r2SCAN gives K2CrO3 in Cmcm an energy relative to competing phases of 59 meV atom⁻¹. r²SCAN+rVV10 gives YAg2BiSe4 in R-3m an energy relative to competing phases of 18 meV atom⁻¹. r2SCAN gives orthorhombic Cr3OsO8 (chromium osmium oxide) in Pmmm, No. 47 an energy relative to competing phases of 46 meV atom⁻¹. r²SCAN+rVV10 predicts that rhombohedral Rb2SmScTe4 (rubidium samarium scandium telluride) in R-3m, No. 166 has an energy relative to competing phases of 24 meV atom⁻¹.